Σ9 (114)[1-10] symmetric tilt grain boundary in diamond-cubic Si
functional: r2SCAN
remark: a lower structure may exist; may depend on the cell's size
r_void,max (void center to nearest nucleus): 2.93 angstrom

gas-phase dissociative electron attachment e⁻ + SnCp → Sn⁻ + Cp
functional: CCSD(T)//ωB97X-D3(BJ)
remark: not checked against measurements
thermochemical onset at 0 K: 1.15 eV

SiCl4 adsorbed on α-cristobalite SiO2(101) with 4.9 OCH3 per nm², coverage 0.61 per nm², intact
functional: RPA@PBEsol//r2SCAN+rVV10
remark: not checked against measurements; distant slab atoms move, so it may depend on the cell's size; at best metastable, as a reacted form is lower in r2SCAN+rVV10
adsorption energy (negative if bound): -0.21 eV

tetragonal PbTiO3 (space group P4mm, no. 99), Ge(Pb) defect
functional: r2SCAN with HSE06 band edges
maximum stable charge state, q_max: 2 e
minimum stable charge state: 0.00 e

amorphous oxide with a metal composition of In:Ga:Zn = 1:1:4, In atom (bonded to 6 O; 2.57 Å from the defect) at interstitial H (charge -1; as a hydroxyl; nearest metals In at 2.4 Å, Zn at 2.5 Å, In at 2.6 Å, Zn at 2.6 Å and Ga at 3.5 Å)
functional: r2SCAN
remark: not checked against measurements; a learned potential made the glass; it may ionize in a larger cell; metals trap two of the electrons, and in HSE06 such forms are almost never as stable as charge +1; without the cell's charged background, about 0.2 eV higher per unit of positive charge; with the core hole its sign may differ
initial-state In 1s binding energy relative to the average for indium in the defect-free film: -0.53 eV
In 1s binding energy shift in the initial-state approximation, relative to the same atom without the defect: -0.15 eV

face-centred cubic Ir(001) / O / face-centred cubic Ir(001) stack with O at 3.4 × 10¹⁴ cm⁻², listed from the bottom up, close-packed rows parallel
functional: PBEsol+SOC + Landauer transport
remark: the same calculation in r2SCAN missed its lab check on sharp joins of pure metals; an idealized interface
areal resistance: 0.232 fΩ m²
average probability of electron reflection: 31.1 %
area-normalized Landauer conductance: 1.336 ×10¹⁵ S/m²

amorphous oxide with a metal composition of In:Ga:Zn = 1:3:2, O atom (neighbours Ga at 1.83 Å (which has 4 O), Ga at 1.87 Å (4 O), In at 2.30 Å (6 O)), defect-free, quenched sample 3, 1 eV broadening, energy scale calibrated to ZnO's measured peak
functional: r2SCAN with a full core hole
remark: such values missed their lab check; a learned potential made the glass
O K-edge onset energy (σ = 0.25 Mb): 532.49 eV
normalized first moment of the O K-edge XAS spectrum over 528–548 eV: 538.51 eV
position of the 1st of 3 absorption peaks at the O K edge: 534.8 eV
O K-edge XAS peak position (peak 2 of 3): 537.6 eV
O K-edge absorption peak energy (3rd of 3 peaks): 540.6 eV

F on O's site in amorphous In-Ga-Zn oxide (In:Ga:Zn = 3:1:2), at an O site originally bonded to Zn at 1.94 Å, Ga at 1.95 Å, Zn at 2.06 Å, In at 2.24 Å
functional: r2SCAN
remark: a learned potential made the glass; not checked against measurements; one site in one model; may include the glass's own relaxation; in a larger cell the conduction band may take its electrons; includes a lasting rearrangement of the glass
(−/+) charge transition level below the CBM: -1.61 eV

dissociative attachment (e + MgCl → Mg + Cl⁻, gas phase)
functional: ωB97M-V//ωB97X-D3(BJ)
remark: not checked against measurements
thermochemical onset at 0 K: -0.53 eV

gaseous SiHBr3⁻, doublet, anion of: tribromosilane
functional: ωB97X-D3(BJ)
ZPE: 0.304 eV
lowest harmonic vibrational wavenumber: 61 cm^-1
ω_max (harmonic): 2197 cm^-1

bare W(110), Cl atom (in Cl3Hf; bonded to Hf) of the adsorbed product of the step HfCl4 → HfCl3* + Cl*, coverage 0.88 per nm²
functional: r2SCAN ΔSCF on r2SCAN+rVV10 geometries
remark: its lab check passed, but had no case like this; the product may have lower forms; a charge-transfer final state, so the main line may lie higher
Cl 2p3/2 core-electron binding energy (CEBE) from EF on a scale anchored to one measured line: 198.77 eV

aqueous-phase ligand exchange [Fe(H2O)6]²⁺ + C6H4N3⁻ → [Fe(C6H4N3)(H2O)5]⁺ + H2O, ligand, in any protonation state: benzotriazole
functional: ωB97M-V/SMD//B3LYP-D4 with no outer waters
remark: this method missed its lab check; the method's mean absolute error on like measurements is 8.1 log units
lg K for complex formation at 25 °C: 5.7
standard free energy of reaction (ΔG°_r, 25 °C): -32.3 kJ mol⁻¹

Si-terminated HfSi(210) (unit cell with b < c < a) with an adsorbed layer of CH, 1.07 nm² cell
functional: RPBE//rev-vdW-DF2
remark: not checked against measurements
E_f per adsorbate at 11.2 nm⁻² (average, referenced to CH4(g) and H2(g)): 2.07 eV

isolated neutral B–Tl atom pair, lowest electronic state found, relative to the separate atoms
functional: scalar-relativistic ωB97M-V
remark: not checked against measurements
interaction energy at a separation of 0.2 Å: 6432.7 eV
interaction energy at a separation of 0.25 Å: 3989.9 eV
interaction energy at a separation of 0.3 Å: 2630.8 eV
interaction energy at a separation of 0.35 Å: 1790.0 eV
interaction energy at a separation of 0.4 Å: 1255.1 eV
interaction energy at a separation of 0.45 Å: 907.9 eV

gas-phase electron-impact dissociative ionization GeF + e⁻ → F⁺ + Ge + 2e⁻
functional: CCSD(T)//ωB97X-D3(BJ)
remark: not checked against measurements; an atom's spin-orbit lowering may be too small
thermochemical onset at 0 K: 22.56 eV

bixbyite In2O3, H(i)–O(i) pair, charge 0, spin 1/2, about C1 symmetry, nucleus: H with 1 O at 0.98 Å, part of the defect, 3.44 Å from the atom with the most spin
functional: DD-PBE0 on HSE06 geometries
remark: this charge is never the stable one
¹H Fermi contact coupling: 0.74 MHz
¹H anisotropic hyperfine constant b (A∥ = a + 2b): 1.74 MHz
Voronoi spin population of the atom: 0.001 electrons

Si(OH)(OSiH3)3···CH3CH2SCH3 product complex formed from CH3CH2SH and Si(OCH3)(OSiH3)3 in the gas phase, singlet; second reactant: a molecular model of a methoxy group; surface modeled: silica
functional: ωB97X-D3(BJ)
hydrogen–sulfur distance for the bond that the reaction cleaves: 2.25 angstrom
Mayer bond order of the reaction's scissile H–S bond: 0.14
carbon–oxygen distance for the bond that the reaction cleaves: 3.71 angstrom
Mayer bond order of the reaction's scissile C–O bond: 0.00
H–O distance (bond formed in the reaction): 0.98 angstrom
MBO of the H–O bond that forms in the reaction: 0.86

monoclinic (P21/c) HfO2 where Sc occupies 6.25% of the cation sites and F occupies 3.12% of the anion sites, stress-free, one quasi-random Hf30Sc2O62F2 cell
functional: r2SCAN+rVV10
remark: not checked against measurements
E − E_Pca2_1: -43.0 meV per formula unit

reaction in which the F⁻ anion splits the Si–O bond of Si(OH)3–OAl(OH)2(H2O) (a cluster model of aluminum silicate) in water, 3 further explicit waters, etchant at 1 mol/L, associative path
functional: ωB97M-V/SMD//B3LYP-D4
remark: this method missed its lab check; the metal has fewer neighbors than in many solids, so may react far more easily than its film; the metal may hold too few waters; forms with a further bridge, which can be much lower, were left out
gas-phase electronic term ΔE‡_gas of the Gibbs energy of activation at 25 °C: 48.3 kJ mol⁻¹
continuum solvation contribution to the Gibbs energy of activation at 25 °C: 22.5 kJ mol⁻¹
ΔZPVE term in ΔG‡ (25 °C): -4.8 kJ mol⁻¹
finite-temperature enthalpy correction to the Gibbs free energy barrier (without ZPVE) at 25 °C: 1.2 kJ mol⁻¹
activation entropy term −TΔS‡ at 25 °C: -3.3 kJ mol⁻¹

the reaction TiNF2* → TiNF* + F* on N/Ti-terminated TiN(100)
functional: RPBE//rev-vdW-DF2
reaction barrier measured from the adsorbed reactant: 2.01 eV

gas-phase reaction IrCl → Ir + Cl
functional: PBE0-D3(BJ)
remark: not checked against measurements; spin-orbit coupling is treated only roughly
ΔH_diss(298 K) of the bond: 339.8 kJ mol⁻¹
reaction entropy ΔSr (298 K, 1 bar): 102 J/(mol K)

gaseous AlH2(MeCp)
functional: PBE0-D3(BJ)
molecular dipole moment: 1.87 D
ε_HOMO: -6.37 eV
calculated HOMO–LUMO energy gap: 6.16 eV
zero-point energy: 328.1 kJ mol⁻¹
S°(298 K): 357 J/(mol K)

bulk Ru (space group P63/mmc), etch reaction Ru(s) + 2 HCl(g) + 3 CO(g) → RuCl2(CO)3(g) + H2(g)
functional: r2SCAN+rVV10
overall reaction energy per removed atom: -2.43 eV

amorphous In-Ga-Zn oxide (In:Ga:Zn = 4:2:3), 16 Ga atoms, defect-free, quenched sample 5
functional: r2SCAN
remark: such values missed their lab check; a learned potential made the glass
avg. ⁷¹Ga QCC magnitude (C_Q, all sites): 14.5 MHz
magnitude of the ⁷¹Ga quadrupole coupling constant C_Q averaged over the 13 atoms with 4 O nearest neighbors: 15.7 MHz
magnitude of the ⁷¹Ga quadrupole coupling constant C_Q averaged over the 3 atoms with 5 O nearest neighbors: 9.10 MHz